{"formula": "Pb2TiRuO6", "sg": "Pm", "xc": "rVV10", "remark": "doubtful: the cell and its end members may not have kept one structure", "PbRuO3–PbTiO3 mixing energy (P21/m endmembers as reference) [meV per atom]": 22.57}